Computed values

At the RPBE on rescaled r2SCAN geometries level, interstitial B in Ta2AlC [P63/mmc] (B takes a site of C and pushes that atom out, under 1 bar each of B2H6 and H2, if no compound forms) (remark: not checked against measurements; the lowest interstitial has a host atom off its site, which may take a high barrier to reach; in the undisturbed crystal it would dissolve less, bind to vacancies more strongly and perhaps move faster; beyond the dilute limit, so only a formal value) shows a log10 of the equilibrium concentration of dissolved B in atoms per host atom at 400 °C of -1.8 and a log10 of the equilibrium concentration of dissolved B in atoms per host atom at 800 °C of 0.9.